Simulation summary

Calculations on Ni-site Mn (next to 12 Ni) in rhombohedral Fe2Ni3 [#166] (x_Mn = 8.33%) with PBE yield a DOS within ~0.4 eV of EF of 1.130 states/eV per atom, a spin polarisation near the Fermi level of -41.99 %, a net μ_spin per cell of 30.28 μ_B and a maximum local spin moment of 3.223 μ_B.
With LDA, we obtain for an ultrathin sheet of rhombohedral GeSb2STe3 [#160] (1-layer slab) (remark: doubtful) an E_vac − E_VBM of 5.4 eV.
With LDA, we obtain for the (10-10) hexagonal GaP surface (6.6 Å thick film) a surface energy γ of 0.8 J/m^2. In experiments on GaP (F-43m), the surface energy is 2 J/m² (single crystal, (111) face, indentation bend fracture).
With rev-vdW-DF2, we obtain for an ultrathin sheet of rhombohedral B2O3 [#167] (2 monolayers) an E_vac − E_CBM of 2.4 eV.